First-principles data

1. tetragonal LaAgMo2O8 (silver lanthanum molybdate) (I-4), Zn_Ag center, on 1 of 4 sublattice sites: GGA-PBEsol substitution energy E_sub -0.28 eV
2. tetragonal PdAu6Cu intermetallic (P4/mmm), Cu_Pd^{×} center, simulation box of 32 atoms: r²SCAN average outward movement of the atoms coordinating the defect site -0.026 angstrom, max. displacement of host atoms 0.030 angstrom